DFT results

Task: estimate the hybrid DFT (HSE06) result for an O vacancy with added N near the interface of monoclinic HfO2(001) on amorphous SiO2 (0.5 Å into the monoclinic HfO2 from interface 2) (remark: one site in one model; involves a charge at which the stack's own anions bond to each other; this method missed its lab check).
Answer: CTL (+2/+1) relative to the m-HfO2 VBM 0.95 eV, CTL (+2/0) relative to the m-HfO2 VBM 1.00 eV and CTL (+1/0) relative to the m-HfO2 VBM 1.04 eV